crystal	symmetry	functional	remark	result
orthorhombic Ti<sub>6</sub>RhGa	#38	r2SCAN meta-GGA	-	elastic constant C<sub>44</sub> 42.1 GPa; elastic constant C<sub>55</sub> 30.2 GPa; elastic constant C<sub>66</sub> 59.2 GPa
orthorhombic Tl<sub>2</sub>AgF<sub>7</sub>	#65	r2SCAN meta-GGA	-	VB1–VB2 splitting 0.00 eV
tetragonal CuAl<sub>3</sub>	#86	r2SCAN meta-GGA	-	spectral extent of optical hyperbolicity 0.00 eV; mean imaginary part of the interband dielectric function from 800 to 2500 nm 84
Mg4Rh3Ag	R-3m	r2SCAN meta-GGA	-	DOS at the Fermi level 0.37 per eV per atom
hexagonal LaCrGe<sub>3</sub>	#194	r2SCAN meta-GGA	-	mean imaginary part of the interband dielectric function from 800 to 2500 nm 25
monoclinic C<sub>13</sub>H<sub>17</sub>NO<sub>3</sub>	#9	r²SCAN+rVV10	-	volume 8.8 Å3/atom
orthorhombic NiPd	#63	r2SCAN meta-GGA	-	V<sub>zz</sub> at the Ni nucleus -1.05 ×10²¹ V/m²; (V<sub>xx</sub> − V<sub>yy</sub>)/V<sub>zz</sub> at the Ni site 0.96; Ni quadrupolar coupling magnitude 4.09 MHz; highest nuclear quadrupole resonance frequency of nickel 2.34 MHz; V<sub>zz</sub> at the Pd nucleus 1.30 ×10²¹ V/m²; (V<sub>xx</sub> − V<sub>yy</sub>)/V<sub>zz</sub> at the Pd site 0.81
triclinic K<sub>2</sub>TaI<sub>2</sub>Br<sub>4</sub>	#2	r²SCAN+rVV10	-	max. atomic-sphere spin moment m<sub>s</sub> 0.60 Bohr magnetons
C14H14CdN4S2	P21/c	r²SCAN+rVV10	-	m<sub>e</sub>* along b 3.8 m_e; electron m* at 9° relative to [101] 7.0 m_e; electron m* at 18° relative to [10−1] 13 m_e
layered alpha-lithium aluminate	-	r2SCAN meta-GGA	-	DOS effective mass m<sub>d</sub>* of the conduction band 0.54 m_e; conduction band effective density of states N<sub>c</sub> at 300 K 9.9e+18 per cm³; energy separation to the next conduction band 1.87 eV; effective hole mass 1.9 m_e; m*<sub>DOS</sub>,h 7.7 m_e; valence-band effective DOS at 300 K 5.3e+20 per cm³
tetragonal YBiOSe<sub>2</sub>	#129	r²SCAN+rVV10	-	O 2p orbital occupancy per atom 4.9; VBM-referenced center of mass of the occupied O 2p partial DOS -3.23 eV; Se 4p orbital occupancy per atom 4.6; VBM-referenced center of mass of the occupied Se 4p partial DOS -2.21 eV
elpasolite-type (NH<sub>4</sub>)<sub>2</sub>NaFeF<sub>6</sub>	-	HSE06 hybrid DFT	-	calculated band gap 5.25 eV
hexagonal BaPd<sub>3</sub>Cu<sub>2</sub>	#191	r2SCAN meta-GGA	-	Ba 5d PDOS at E<sub>F</sub> (states/eV/Ba atom) 0.11; Pd 4d PDOS at E<sub>F</sub> (states/eV/Pd atom) 0.32; Cu 3d PDOS at E<sub>F</sub> (states/eV/Cu atom) 0.081
monoclinic CdTaO<sub>3</sub>F	#11	r²SCAN shifted to the HSE06 gap	-	direct-transition absorption onset at α = 1 × 10⁴ cm⁻¹ 5.98 eV; calculated absorption onset relative to the band gap 0.51 eV; direct-transition absorption onset at α = 10 × 10⁴ cm⁻¹ 6.35 eV; direct optical absorption coefficient α at λ = 589 nm 0.00 per μm; photovoltaic efficiency limit of a 0.5 μm film from direct optical transitions 0.0 %
hexagonal Sc<sub>3</sub>Au<sub>2</sub>In<sub>3</sub>	#189	r2SCAN meta-GGA	-	In 5p orbital occupancy per atom 2.4; indium 5p band centre (filled states only, Fermi level at zero) -2.87 eV
cubic AgRh<sub>2</sub>Se<sub>4</sub>	#227	r2SCAN meta-GGA	-	absorption cross section per particle volume (C<sub>abs</sub>/V) for a small sphere immersed in water, 400 to 700 nm 14 μm²/μm³; absorption cross section per particle volume (C<sub>abs</sub>/V) for a small sphere immersed in water, 700 to 1350 nm 4.5 μm²/μm³
orthorhombic manganese phosphide	#62	r2SCAN meta-GGA	-	elastic constant C<sub>44</sub> 113 GPa; elastic constant C<sub>55</sub> 138 GPa; elastic constant C<sub>66</sub> 138 GPa
NiPt2Au	P4mm	r2SCAN meta-GGA	-	calculated band gap 0.00 eV
tetragonal ordered Zr<sub>0.5</sub>Ti<sub>1.5</sub>Ge	#107	r2SCAN meta-GGA	metallic, and in good metals electrons carry most of the heat	PBEsol Wiedemann-Franz electronic thermal conductivity κ<sub>el</sub> at 300 K 18 W m⁻¹ K⁻¹; B/G 1.83; speed of sound (longitudinal) 6.09 km s⁻¹; transverse speed of sound 3.42 km s⁻¹; average elastic wave velocity v<sub>m</sub> 3.81 km s⁻¹; T<sub>D</sub> 438 K; minimum lattice thermal conductivity κ<sub>min</sub> 1.1 W m⁻¹ K⁻¹
Ba2MgPt4Zn3	P-4m2	r2SCAN meta-GGA	-	Mg quadrupolar coupling magnitude 3.39 MHz; highest nuclear quadrupole resonance frequency of magnesium 1.02 MHz
Y2Pt4AuSi3	P-4m2	r2SCAN meta-GGA	-	⟨q<sub>Bader</sub>⟩(Y) 1.87 e; ⟨q<sub>Bader</sub>⟩(Pt) -1.50 e; ⟨q<sub>Bader</sub>⟩(Au) -0.54 e; ⟨q<sub>Bader</sub>⟩(Si) 0.93 e
hexagonal ordered V<sub>2</sub>In<sub>0.5</sub>Ga<sub>0.5</sub>N	#187	r2SCAN meta-GGA	-	max. atomic-sphere spin moment m<sub>s</sub> 0.98 Bohr magnetons; E(best non-AM order) − E(best AM order) -3.0 meV per magnetic atom
orthorhombic Cr<sub>3</sub>Co<sub>5</sub>	#65	r2SCAN meta-GGA	-	absorption cross section per particle volume (C<sub>abs</sub>/V) for a small sphere immersed in water, 400 to 700 nm 9.4 μm²/μm³; absorption cross section per particle volume (C<sub>abs</sub>/V) for a small sphere immersed in water, 700 to 1350 nm 3.3 μm²/μm³
orthorhombic BaPtBiAs	#63	r²SCAN+rVV10	-	Ba 5d PDOS at E<sub>F</sub> (states/eV/Ba atom) 0.18; Pt 5d PDOS at E<sub>F</sub> (states/eV/Pt atom) 0.26; Bi 6s PDOS at E<sub>F</sub> (states/eV/Bi atom) 0.020; Bi 6p PDOS at E<sub>F</sub> (states/eV/Bi atom) 0.36; As 4s PDOS at E<sub>F</sub> (states/eV/As atom) 0.058; As 4p PDOS at E<sub>F</sub> (states/eV/As atom) 0.30
orthorhombic YbPdO<sub>3</sub>	#63	r2SCAN meta-GGA	-	spin polarization at E<sub>F</sub> -100 %
As1 Li1 Rb2 S4	No. 70	r²SCAN with spin–orbit coupling	-	r²SCAN energy gap with spin-orbit interaction 2.45 eV
cubic PdIn<sub>5</sub>S<sub>8</sub>	#216	HSE06 hybrid DFT	-	size of the largest magnetic moment inside any palladium atomic sphere 0.52 Bohr magnetons
trigonal NaMgNiAtO<sub>6</sub>	#149	r²SCAN+U	-	DOS effective mass m<sub>d</sub>* of the conduction band 0.85 m_e; conduction band effective density of states N<sub>c</sub> at 300 K 2e+19 per cm³; energy separation to the next conduction band of the same spin 0.47 eV; effective hole mass 9.2 m_e; m*<sub>DOS</sub>,h 10 m_e; valence-band effective DOS at 300 K 8.3e+20 per cm³
monoclinic KSr<sub>2</sub>SbBr<sub>8</sub>	#10	r²SCAN+rVV10	-	average volume of potassium atoms by Bader partitioning 21.4 Å3; average volume of strontium atoms by Bader partitioning 20.0 Å3; average volume of antimony atoms by Bader partitioning 20.5 Å3; average volume of bromine atoms by Bader partitioning 42.8 Å3
Mg2FeRh3	P4/mmm	r2SCAN meta-GGA	-	elastic constant C<sub>11</sub> 243 GPa; elastic constant C<sub>12</sub> 119 GPa; elastic constant C<sub>13</sub> 102 GPa; elastic constant C<sub>33</sub> 221 GPa; elastic constant C<sub>44</sub> 93.0 GPa; elastic constant C<sub>66</sub> 94.6 GPa
tetragonal Gd<sub>2</sub>IrPb	#123	r2SCAN meta-GGA	-	(ρλ)_max (worst transport axis) 67.0 ×10⁻¹⁶ Ω m²
monoclinic C<sub>11</sub>H<sub>15</sub>ClN<sub>4</sub>	#4	r²SCAN+rVV10	-	E<sub>hull</sub> 210 meV/atom; atomisation energy per atom 4.62 eV per atom; ρ 1.35 g/cm3